compound, symmetry, theory, average atomic basin volume of yttrium from Bader analysis [Å3], average atomic basin volume of niobium from Bader analysis [Å3], average atomic basin volume of iridium from Bader analysis [Å3], average atomic basin volume of gallium from Bader analysis [Å3]
Y-Nb-Ir-Ga compound Y2NbIr4Ga3, "P-4m2, #115", r²SCAN, 15.3, 15.0, 24.4, 13.7